gaseous Mn(CF3)(CO)4, name: tetracarbonyl(trifluoromethyl)manganese by B2GP-PLYP-D3(BJ)//ωB97X-D3(BJ) (remark: not checked against measurements) → vertical ionization energy 9.73 eV, vertical electron affinity 2.14 eV, adiabatic electron affinity 3.07 eV, anion vertical detachment energy 3.50 eV
aqueous-phase hydrolysis of the Al-N linkage by water in the Al(OH)F(H2O)-NHAl(OH)2(H2O) cluster representing AlN, hydrolysis in pure water, 3 additional explicit water molecules by ωB97M-V/SMD//B3LYP-D4 (remark: this method missed its lab check; includes the metal's uptake of water; the metal may hold too few waters; forms with a further bridge, which can be much lower, were left out) → Gibbs energy of the reactant complex relative to the separated reactants (25 °C) -14.9 kJ/mol, Gibbs energy of the transition state relative to the separated reactants (Al-N breaks, 25 °C) 38.6 kJ/mol, Gibbs energy of the product complex relative to the separated reactants (25 °C) -64.2 kJ/mol